{"compound": "vacancy on the Si site near the interface of SiO2 on the polar faces of 4H-polytype SiC, model 4", "system": "6.4 Å into the 4H-SiC from interface 2, the C face, (000-1), of 4H-SiC against SiO2, at a site bonded to 4 C", "method": "TASK", "remark": "one site in one model; the defect moves or rebonds away from this site; the same calculation in HSE06 missed its lab check", "position of the +2/+1 charge transition level relative to the valence-band maximum of 4H-SiC [eV]": 0.99}
{"compound": "V_O–F complex near the Al2O3/4H-SiC(0001) interface", "system": "0.8 Å into the amorphous Al2O3 from interface 1, the Si face, (0001), of 4H-SiC against Al2O3", "method": "TASK", "remark": "one site in one model; one charge is only metastable; the glass itself may hold the carrier; includes a wider rearrangement of the stack; the same calculation in HSE06 missed its lab check", "position of the +1/0 charge transition level relative to the valence-band maximum of 4H-SiC [eV]": 3.74}